First-principles data

When a S substitutional (S_Si) in diamond cubic Si (charge +1, spin 1/2, about C3v symmetry, nucleus: S with 4 Si at 2.42 to 2.46 Å, part of the defect, 2.45 Å from the atom with the most spin) is calculated with PBEsol on HSE06 geometries, the ³³S nuclear quadrupole coupling constant is -0.42 MHz and the site spin magnetisation (Voronoi-cell integration) is 0.050 electrons.